First-principles data

Compound	Space group	System	Method	Remark	Result
baddeleyite-type hafnium(IV) oxide	-	Zr$_{\mathrm{Hf}}$–Sn$_{\mathrm{Hf}}$, charge -1, spin 1/2, about C1 symmetry, nucleus: O with 2 Hf at 2.01 to 2.10 Å and 1 Sn at 2.07 Å, 2.07 Å from the atom with the most spin	r2SCAN on HSE06 geometries	this charge is never the stable one; in a test radical the isotropic part was over 25% off the all-electron value	a$_{iso}$(¹⁷O) -63.2 MHz; ¹⁷O anisotropic hfi parameter (A∥ − a)/2 -9.29 MHz
ordered Hf$_{0.5}$Zr$_{0.5}$O$_{2}$	Pc, No. 7	H$_{\mathrm{i}}$–Y$_{\mathrm{Hf}}$, polar orthorhombic phase, Hf and Zr in alternate (001) planes, charge +1, spin 1/2, about C1 symmetry, nucleus: O with 2 Zr at 2.08 to 2.15 Å, 1 Hf at 2.17 Å and 1 Y at 3.06 Å, 2.74 Å from the atom with the most spin	r2SCAN on HSE06 geometries	in a test radical the isotropic part was over 25% off the all-electron value	a$_{iso}$(¹⁷O) -10.7 MHz; ¹⁷O anisotropic hfi parameter (A∥ − a)/2 -10.1 MHz
α-aluminum(III) oxide	R$\bar{3}$c, No. 167	Ge$_{\mathrm{Al}}$–Cl$_{\mathrm{O}}$, charge +1, spin 1/2, about C1 symmetry, nucleus: O with 3 Al at 1.85 to 2.01 Å and 1 Ge at 2.18 Å, 2.18 Å from the atom with the most spin	DFT-HSE06	this charge is never the stable one	a$_{iso}$(¹⁷O) -52.4 MHz; ¹⁷O anisotropic hfi parameter (A∥ − a)/2 -12.1 MHz; Voronoi spin population of the atom 0.073 electrons; s-orbital spin population in the atom's PAW sphere 0.006 electrons; PAW-sphere p spin population of the atom 0.057 electrons
rutile titanium(IV) oxide	-	Pd$_{\mathrm{Ti}}$, charge +1, spin 1/2, about C1 symmetry, nucleus: O with 3 Ti at 1.92 to 2.05 Å, 2.76 Å from the atom with the most spin, mean of 2 alike	DFT-HSE06	a lower, rearranged state exists	a$_{iso}$(¹⁷O) -2.90 MHz; ¹⁷O anisotropic hfi parameter (A∥ − a)/2 -3.51 MHz; nuclear quadrupole coupling constant of ¹⁷O 1.56 MHz; asymmetry parameter of the electric-field-gradient (EFG) tensor 0.77; Voronoi spin population of the atom 0.018 electrons; PAW-sphere p spin population of the atom 0.017 electrons
baddeleyite (zirconium(IV) oxide)	-	W$_{\mathrm{Zr}}$, charge -1, spin 3/2, about C1 symmetry, nucleus: O with 2 Zr at 2.04 to 2.13 Å and 1 W at 2.12 Å, 2.12 Å from the atom with the most spin	DD-PBE0 on HSE06 geometries	-	a$_{iso}$(¹⁷O) 2.35 MHz; ¹⁷O anisotropic hfi parameter (A∥ − a)/2 1.17 MHz; nuclear quadrupole coupling constant of ¹⁷O -2.19 MHz; Voronoi spin population of the atom 0.082 electrons
HfSiO4	I41/amd	La on Hf's site next to Si on Hf's site, charge -2, spin 1/2, about C1 symmetry, nucleus: O with 1 Si at 1.60 Å and 1 Hf at 2.10 Å, 2.6 Å from the atom with the most spin	PBEsol on HSE06 geometries	-	a$_{iso}$(¹⁷O) -56.1 MHz; ¹⁷O anisotropic hfi parameter (A∥ − a)/2 -4.78 MHz; nuclear quadrupole coupling constant of ¹⁷O -2.40 MHz; Voronoi spin population of the atom 0.048 electrons
MgO	Fm-3m	B on Mg's site next to B on Mg's site, charge +1, spin 1/2, about C2 symmetry, nucleus: O with 1 B at 1.49 Å and 5 Mg at 2.10 to 2.38 Å, 1.49 Å from the atom with the most spin, mean of 2 alike	DD-PBE0 on HSE06 geometries	this charge is never the stable one	a$_{iso}$(¹⁷O) -23.5 MHz; ¹⁷O anisotropic hfi parameter (A∥ − a)/2 -9.68 MHz; nuclear quadrupole coupling constant of ¹⁷O -4.50 MHz; Voronoi spin population of the atom 0.053 electrons
zinc monoxide	-	N$_{\mathrm{O}}$–Cu$_{\mathrm{Zn}}$, charge +3, spin 1/2, about Cs symmetry, nucleus: O with 4 Zn at 1.90 to 2.02 Å, 3.02 Å from the atom with the most spin, mean of 2 alike	DFT-HSE06	may be spin-contaminated	a$_{iso}$(¹⁷O) -0.93 MHz; ¹⁷O anisotropic hfi parameter (A∥ − a)/2 -1.45 MHz; nuclear quadrupole coupling constant of ¹⁷O -1.67 MHz; asymmetry parameter of the electric-field-gradient (EFG) tensor 0.44; Voronoi spin population of the atom 0.007 electrons; PAW-sphere p spin population of the atom 0.005 electrons
disilicon dinitride oxide	Cmc2$_{1}$, No. 36	Al$_{\mathrm{Si}}$–Al$_{\mathrm{Si}}$, charge -1, spin 1/2, about C1 symmetry, nucleus: O with 2 Si at 1.62 to 1.63 Å, 2.71 Å from the atom with the most spin	DD-PBE0 on HSE06 geometries	-	a$_{iso}$(¹⁷O) -4.88 MHz; ¹⁷O anisotropic hfi parameter (A∥ − a)/2 -4.42 MHz; nuclear quadrupole coupling constant of ¹⁷O -5.31 MHz; Voronoi spin population of the atom 0.023 electrons